Computed values

We ran r2SCAN+rVV10 on an isolated slab of 6 cation layers cleaved from bulk α-Ga2O3 (corundum, R-3c) along the (11-20) plane (top and bottom surfaces each with 2 HF added per 39 Å², Miller indices of the 5.0 × 5.0 × 13.4 Å cell) (remark: not checked against measurements) and found that its σ_surf along the 5.33 Å cell vector (tension-positive convention) is -0.95 N/m, its in-plane surface stress normal to the 5.33 Å lattice vector (positive = tensile) is 0.90 N/m and its shear surface stress along the 5.33 Å cell edge (absolute value) is 0.55 N/m.